Calculated properties

According to r²SCAN+rVV10, BiScO4 (Cmmm) has a K_0 of 171 GPa. At the DFT-r2SCAN level, α-zirconium monosilicide shows a K_0 of 149 GPa.